Calculations on SiSn (Cm) (-1% biaxial strain in the (001) plane) with PBEsol yield an energy relative to the unstrained cell of 2.183 meV/atom and a mean in-plane stress, positive in tension of -1.211 GPa.